We ran PBEsol on PdBa in P6$_3$/mmc and found that its volume is 30 Å³/atom.
We ran r²SCAN on Pd5AuSn2 in Cmmm and found that its volume is 16 Å³/atom.
When skutterudite Ru$_4$PrAs$_{12}$ is calculated with r²SCAN, the volume is 18 Å³/atom.
We ran r²SCAN on RuRhB2 in P-6m2 and found that its volume is 10 Å³/atom.
We ran r2SCAN+rVV10 on BiCa$_2$I in Fd$\bar{3}$m and found that its volume is 35 Å³/atom.
We ran r²SCAN on Li5Ho6CuO12 in P21/m, no. 11 and found that its volume is 12 Å³/atom.
We ran r²SCAN on BeCu$_2$SiTe$_4$ in I$\bar{4}$2m and found that its volume is 25 Å³/atom.
When Mg$_3$CaSe$_4$ in P4/mmm is calculated with r2SCAN+rVV10, the volume is 22 Å³/atom.
We ran HSE06 on IrGa$_{23}$In$_8$O$_{48}$ in P1 and found that its volume is 11 Å³/atom.
When Ba2HfZrN4 in Pmma is calculated with r²SCAN, the volume is 18 Å³/atom.
When Ta3Re3N in Fd-3m is calculated with r²SCAN, the volume is 15 Å³/atom.
We ran r2SCAN+rVV10 on InSbO$_2$F$_4$ in P2$_1$/c and found that its volume is 12 Å³/atom.